Na3Y2TiTe6 (C2/m)
functional: r²SCAN+rVV10
mean Bader basin volume (Na): 10.0 Å³
mean Bader basin volume (Y): 16.2 Å³
mean Bader basin volume (Ti): 12.6 Å³
mean Bader basin volume (Te): 47.0 Å³

Sr2ZnS3 (Pnma)
functional: r2SCAN meta-GGA
mean Bader basin volume (Sr): 18.8 Å³
mean Bader basin volume (Zn): 12.8 Å³
mean Bader basin volume (S): 30.5 Å³

NiRh2S2 (Ibam)
functional: r2SCAN meta-GGA
mean Bader basin volume (Ni): 9.8 Å³
mean Bader basin volume (Rh): 14.2 Å³
mean Bader basin volume (S): 14.6 Å³

BaSr2SnSe4 (Imma)
functional: r²SCAN+rVV10
mean Bader basin volume (Ba): 26.8 Å³
mean Bader basin volume (Sr): 19.8 Å³
mean Bader basin volume (Sn): 26.2 Å³
mean Bader basin volume (Se): 39.2 Å³

HfIr6Zn5 (Cmmm)
functional: r2SCAN meta-GGA
mean Bader basin volume (Hf): 10.9 Å³
mean Bader basin volume (Ir): 18.3 Å³
mean Bader basin volume (Zn): 9.8 Å³

SrLu2O4 (Pnma)
functional: r2SCAN meta-GGA
mean Bader basin volume (Sr): 16.0 Å³
mean Bader basin volume (Lu): 11.9 Å³
mean Bader basin volume (O): 14.4 Å³

Ni2PtSn6 (P-31m)
functional: r2SCAN meta-GGA
mean Bader basin volume (Ni): 16.0 Å³
mean Bader basin volume (Pt): 26.1 Å³
mean Bader basin volume (Sn): 23.9 Å³

Cs2HgPb (Cmcm)
functional: r2SCAN meta-GGA
mean Bader basin volume (Cs): 46.3 Å³
mean Bader basin volume (Hg): 43.6 Å³
mean Bader basin volume (Pb): 56.1 Å³

LaAu2Zn (Cmcm)
functional: r2SCAN meta-GGA
mean Bader basin volume (La): 22.4 Å³
mean Bader basin volume (Au): 25.7 Å³
mean Bader basin volume (Zn): 14.8 Å³

CsNaBr2 (P4/nmm)
functional: r²SCAN+rVV10
mean Bader basin volume (Cs): 42.2 Å³
mean Bader basin volume (Na): 9.3 Å³
mean Bader basin volume (Br): 46.5 Å³

Co2RhS4 (Imma)
functional: r2SCAN meta-GGA
mean Bader basin volume (Co): 11.1 Å³
mean Bader basin volume (Rh): 13.5 Å³
mean Bader basin volume (S): 19.1 Å³

La2Zn3 (Cmcm)
functional: r2SCAN meta-GGA
mean Bader basin volume (La): 25.9 Å³
mean Bader basin volume (Zn): 23.3 Å³

YPd4Sn (C2/m)
functional: r2SCAN meta-GGA
mean Bader basin volume (Y): 13.7 Å³
mean Bader basin volume (Pd): 18.7 Å³
mean Bader basin volume (Sn): 17.6 Å³

Ca7Pt2Ag2 (Imm2)
functional: r2SCAN meta-GGA
mean Bader basin volume (Ca): 16.7 Å³
mean Bader basin volume (Pt): 48.5 Å³
mean Bader basin volume (Ag): 47.0 Å³

La2ZnSe4 (P2_1/m)
functional: r²SCAN+rVV10
mean Bader basin volume (La): 22.0 Å³
mean Bader basin volume (Zn): 13.2 Å³
mean Bader basin volume (Se): 31.7 Å³

Sr3Zn4 (Cmcm)
functional: r2SCAN meta-GGA
mean Bader basin volume (Sr): 23.2 Å³
mean Bader basin volume (Zn): 30.4 Å³

Cu2MgAlTe4 (I-42m)
functional: r²SCAN+rVV10
mean Bader basin volume (Cu): 16.9 Å³
mean Bader basin volume (Mg): 7.5 Å³
mean Bader basin volume (Al): 8.7 Å³
mean Bader basin volume (Te): 43.4 Å³

FrWCl6 (C2/c)
functional: r²SCAN+U+rVV10
mean Bader basin volume (Fr): 39.5 Å³
mean Bader basin volume (W): 11.6 Å³
mean Bader basin volume (Cl): 29.7 Å³

TbRu2Si2 (I4/mmm)
functional: r2SCAN meta-GGA
mean Bader basin volume (Tb): 16.2 Å³
mean Bader basin volume (Ru): 19.3 Å³
mean Bader basin volume (Si): 14.0 Å³

CsFeUSe3 (Cmcm)
functional: r²SCAN+rVV10
mean Bader basin volume (Cs): 37.1 Å³
mean Bader basin volume (Fe): 14.3 Å³
mean Bader basin volume (U): 20.7 Å³
mean Bader basin volume (Se): 34.5 Å³

Na3Sn2ClF6 (R-3c)
functional: r2SCAN meta-GGA
mean Bader basin volume (Na): 8.2 Å³
mean Bader basin volume (Sn): 25.2 Å³
mean Bader basin volume (Cl): 32.3 Å³
mean Bader basin volume (F): 16.0 Å³

K2NaNpCl6 (P21/c)
functional: r²SCAN+U
mean Bader basin volume (K): 22.1 Å³
mean Bader basin volume (Na): 9.3 Å³
mean Bader basin volume (Np): 20.9 Å³
mean Bader basin volume (Cl): 36.5 Å³

Rb2TlZn2F7 (I4/mmm)
functional: r2SCAN meta-GGA
mean Bader basin volume (Rb): 24.5 Å³
mean Bader basin volume (Tl): 24.0 Å³
mean Bader basin volume (Zn): 8.5 Å³
mean Bader basin volume (F): 13.7 Å³

C18H16O5S (P-1)
functional: r²SCAN+rVV10
mean Bader basin volume (C): 9.4 Å³
mean Bader basin volume (H): 6.1 Å³
mean Bader basin volume (O): 16.9 Å³
mean Bader basin volume (S): 17.4 Å³

C2H9N5O7 (P-1)
functional: r²SCAN+rVV10
mean Bader basin volume (C): 7.7 Å³
mean Bader basin volume (H): 2.6 Å³
mean Bader basin volume (O): 14.4 Å³
mean Bader basin volume (N): 9.5 Å³

ScRhAgIn (F-43m)
functional: r2SCAN meta-GGA
mean Bader basin volume (Sc): 10.7 Å³
mean Bader basin volume (Rh): 22.4 Å³
mean Bader basin volume (Ag): 19.6 Å³
mean Bader basin volume (In): 18.1 Å³

C38H36 (P-1)
functional: r²SCAN+rVV10
mean Bader basin volume (C): 10.9 Å³
mean Bader basin volume (H): 6.9 Å³

CuMn4AlSe8 (F-43m)
functional: r2SCAN meta-GGA
mean Bader basin volume (Cu): 15.1 Å³
mean Bader basin volume (Mn): 11.3 Å³
mean Bader basin volume (Al): 6.8 Å³
mean Bader basin volume (Se): 28.9 Å³

MgAs4 (P2_1/c)
functional: r2SCAN meta-GGA
mean Bader basin volume (Mg): 6.7 Å³
mean Bader basin volume (As): 27.6 Å³

RbW3Cl9 (P-3)
functional: r²SCAN+U
mean Bader basin volume (Rb): 30.6 Å³
mean Bader basin volume (W): 14.9 Å³
mean Bader basin volume (Cl): 29.1 Å³

Fr4PuO5 (I4)
functional: r²SCAN+U
mean Bader basin volume (Fr): 38.8 Å³
mean Bader basin volume (Pu): 17.2 Å³
mean Bader basin volume (O): 17.3 Å³

AgPd2F5 (C2/m)
functional: r2SCAN meta-GGA
mean Bader basin volume (Ag): 21.1 Å³
mean Bader basin volume (Pd): 15.2 Å³
mean Bader basin volume (F): 12.6 Å³